Crystal	System	Theory	Remark	Domain-wall step barrier through the defect, easier direction [eV]	Energy barrier for the domain wall to step through the defect in the harder direction [eV]	Overall energy barrier for the domain wall to pass the defect, easier direction [eV]	Highest overall energy barrier for domain-wall motion past the defect in the harder direction [eV]
Zr-for-Al substitution at the (11-20) 180° domain wall of wurtzite-structure AlN	a-plane (armchair) inversion domain boundary, q = +1, one defect in every 107 Å² of boundary, no bowing during motion	LDA on r2SCAN+rVV10 geometries	not checked against measurements; uncorrected for its images' field, which can attract the wall	1.647	1.647	2.027	2.027
substitutional Al_Zr defect at the (010) 180° domain wall of Pca2_1 ZrO2	sign-flipped tetragonal distortion, zero polar-layer shift, Pbca-like at the wall, q = -1, defect at x = 0, y = 0, z = 0 of the nonpolar parent cell, areal density 1/(54 Å²) on the wall, wall migration with oxygen passing through the plane of cations	r2SCAN+rVV10	not checked against measurements; uncorrected for its images' field, which can attract the wall	0.503	0.745	0.885	0.892
V_O at a (21-30) 180° domain wall in wurtzite ZnO	IDB* structure, kink-kink separation 2.5 cells, kink-mediated wall motion using the existing kinks, defect charge state q = +2, areal density 1/(89 Å²) on the wall	HSE06 on r2SCAN+rVV10 geometries	not checked against measurements; uncorrected for its images' field, which can attract the wall	0.216	0.218	0.720	0.808
Mn-for-Al substitution at the (10-10) 180° domain wall of wurtzite-structure AlN	zigzag inversion domain boundary (IDB*), charge state q = -1, one defect per 93 Å² of wall, planar wall motion	r2SCAN on r2SCAN+rVV10 geometries	not checked against measurements; uncorrected for its images' field, which can attract the wall	3.058	3.287	3.279	3.290